DFT results

With PBEsol, we obtain for wurtzite GaN alloyed with Zn and Ti at 12.5% and 12.5% of the cation sites, respectively (stress-free, one quasi-random Ga36Zn6Ti6N48 cell) (remark: not checked against measurements) a piezoelectrically stiffened longitudinal sound velocity along the c axis of 7.45 km/s. Calculations on wurtzite AlN with P on 2.08% of the anion sites (stress-free, Al48PN47 cell) with r2SCAN yield a piezoelectrically stiffened longitudinal sound velocity along the c axis of 11.09 km/s. With PBEsol, we obtain for nonstoichiometric wurtzite-type ZnO in which 6.25% of the oxygen positions are left empty and uncompensated (stress-free, Zn48O45 cell) (remark: not checked against measurements) a piezoelectrically stiffened longitudinal sound velocity along the c axis of 5.96 km/s. Calculations on La-substituted wurtzite GaN (33.3% cation-site substitution) ((0001) film at 0% biaxial strain, one quasi-random Ga32La16N48 cell) with PBEsol (remark: not checked against measurements) yield a piezoelectrically stiffened longitudinal sound velocity along the c axis of 5.72 km/s. Calculations on wurtzite AlN alloyed with Ca and Ta at 16.7% and 8.33% of the cation sites, respectively (stress-free, one quasi-random Al36Ca8Ta4N48 cell) with r²SCAN+rVV10 yield a piezoelectrically stiffened longitudinal sound velocity along the c axis of 8.33 km/s. Calculations on Lu-substituted wurtzite GaN (8.33% cation-site substitution) ((0001) film at +3% biaxial strain, one quasi-random Ga44Lu4N48 cell) with PBEsol (remark: not checked against measurements) yield a piezoelectrically stiffened longitudinal sound velocity along the c axis of 6.82 km/s. Calculations on ZnO (wurtzite), Ti content 4.17% of cation sites, compensating cation vacancies 4.17% of cation sites (stress-free, one quasi-random Zn44Ti2O48 cell) with r2SCAN (remark: not checked against measurements) yield a piezoelectrically stiffened longitudinal sound velocity along the c axis of 6.08 km/s. Calculations on Sc-substituted wurtzite GaN (29.2% cation-site substitution) (stress-free, one quasi-random Ga34Sc14N48 cell) with HSE06 (remark: not checked against measurements) yield a piezoelectrically stiffened longitudinal sound velocity along the c axis of 7.35 km/s. Calculations on Ca-substituted wurtzite ZnS (16.7% cation-site substitution) (stress-free, one quasi-random Zn40Ca8S48 cell) with PBEsol (remark: not checked against measurements) yield a piezoelectrically stiffened longitudinal sound velocity along the c axis of 4.93 km/s. Calculations on wurtzite ZnO alloyed with Li and In at 8.33% and 8.33% of the cation sites, respectively (stress-free, one quasi-random Zn40Li4In4O48 cell) with PBEsol (remark: not checked against measurements; the gap is narrow, which makes responses unsure) yield a piezoelectrically stiffened longitudinal sound velocity along the c axis of 5.62 km/s. With r²SCAN+rVV10, we obtain for wurtzite AlN with Zr on 18.8% of the cation sites and compensating vacancies on 6.25% of the cation sites (stress-free, one quasi-random Al36Zr9N48 cell) a piezoelectrically stiffened longitudinal sound velocity along the c axis of 8.62 km/s. Calculations on wurtzite GaN with Zn on 8.33% of the cation sites and Nb on 4.17% of the cation sites (stress-free, one quasi-random Ga42Zn4Nb2N48 cell) with PBEsol (remark: not checked against measurements) yield a piezoelectrically stiffened longitudinal sound velocity along the c axis of 7.64 km/s. With PBEsol, we obtain for wurtzite AlN with B on 8.33% of the cation sites ((0001) film at 0% biaxial strain, one quasi-random Al44B4N48 cell) (remark: not checked against measurements) a piezoelectrically stiffened longitudinal sound velocity along the c axis of 10.94 km/s. With LDA, we obtain for wurtzite Al0.75Sc0.25N with In on 16.7% of the cation sites (stress-free, one quasi-random Al28Sc12In8N48 cell) a piezoelectrically stiffened longitudinal sound velocity along the c axis of 8.05 km/s. With r²SCAN+rVV10, we obtain for Be-substituted wurtzite ZnO (8.33% cation-site substitution) ((0001) film at +1% biaxial strain, one quasi-random Zn44Be4O48 cell) (remark: not checked against measurements) a piezoelectrically stiffened longitudinal sound velocity along the c axis of 6.51 km/s. Calculations on wurtzite AlN alloyed with Sr and Ti at 25% and 25% of the cation sites, respectively (stress-free, one quasi-random Al24Sr12Ti12N48 cell) with PBEsol yield a piezoelectrically stiffened longitudinal sound velocity along the c axis of 7.08 km/s. Calculations on wurtzite GaN with B on 16.7% of the cation sites ((0001) film at +1% biaxial strain, one quasi-random Ga40B8N48 cell) with LDA (remark: not checked against measurements; linear only in small strains) yield a piezoelectrically stiffened longitudinal sound velocity along the c axis of 8.28 km/s. Calculations on wurtzite Al0.75Sc0.25N alloyed with Mg and Si at 4.17% and 4.17% of the cation sites, respectively (stress-free, one quasi-random Al32Sc12Si2Mg2N48 cell) with r2SCAN yield a piezoelectrically stiffened longitudinal sound velocity along the c axis of 9.31 km/s. Calculations on wurtzite ZnO with In on 4.17% of the cation sites and compensating vacancies on 2.08% of the cation sites (stress-free, one quasi-random Zn45In2O48 cell) with PBEsol (remark: not checked against measurements; the gap is narrow, which makes responses unsure) yield a piezoelectrically stiffened longitudinal sound velocity along the c axis of 5.80 km/s. With PBEsol, we obtain for wurtzite Al0.75Sc0.25N with Lu on 4.17% of the cation sites (stress-free, one quasi-random Al34Sc12Lu2N48 cell) a piezoelectrically stiffened longitudinal sound velocity along the c axis of 8.39 km/s. Calculations on Sc-substituted wurtzite GaN (33.3% cation-site substitution) ((0001) film at -3% biaxial strain, one quasi-random Ga32Sc16N48 cell) with PBEsol (remark: not checked against measurements) yield a piezoelectrically stiffened longitudinal sound velocity along the c axis of 7.56 km/s. With HSE06, we obtain for wurtzite AlN alloyed with Ca and Ge at 25% and 25% of the cation sites, respectively (stress-free, one quasi-random Al24Ca12Ge12N48 cell) a piezoelectrically stiffened longitudinal sound velocity along the c axis of 8.44 km/s. Calculations on wurtzite AlN alloyed with Sr and Zr at 8.33% and 8.33% of the cation sites, respectively (stress-free, one quasi-random Al40Sr4Zr4N48 cell) with LDA yield a piezoelectrically stiffened longitudinal sound velocity along the c axis of 9.00 km/s. With HSE06, we obtain for Zn-substituted wurtzite BeO (16.7% cation-site substitution) (stress-free, one quasi-random Be40Zn8O48 cell) (remark: not checked against measurements) a piezoelectrically stiffened longitudinal sound velocity along the c axis of 10.42 km/s.